First-principles data

compound  space group  functional  nearest neighbours (Mo–N) [Å]  nearest neighbours (Zn–N) [Å]  nearest neighbours (Ca–N) [Å]
Ca2ZnMoN4  Pmn21  DFT (r2SCAN)  1.83  2.01  2.29